Computed values

tetradymite-type Sb2SeTe2 [R-3m], +1% biaxial strain in the (0001) plane / MACE-MPA-0+D3(BJ) (machine-learned potential) / lowest zone-center optical phonon frequency (negative if imaginary): 53.66 1/cm
Al2Cu [P-3m1, No. 164], (0001) in-plane biaxial strain of -2% / GGA-PBEsol / out-of-plane strain ε⊥ for the (0001) orientation: 1.035 %
MoSe2, sheet, +0.75% biaxial strain in its plane / GGA-PBEsol / me*: 0.51 m0
In3NPAs [P3m1, No. 156] / PET-OMAD-S (machine-learned potential) / volume: 22.8 Å3/atom